r²SCAN on HSE06 geometries predicts that C on Si's site next to interstitial H in 4H-SiC [P63mc] (4H polytype, charge 0, spin 1/2, on the hexagonal site of Si, about Cs symmetry, nucleus: C with 1 C at 1.57 Å and 3 Si at 1.91 to 2.00 Å, 1.57 Å from the atom with the most spin) (remark: in a test radical the isotropic part was over 25% off the all-electron value) has an isotropic ¹³C hyperfine coupling a of -19.3 MHz and an axial ¹³C hyperfine coupling b (A∥ = a + 2b) of -0.35 MHz.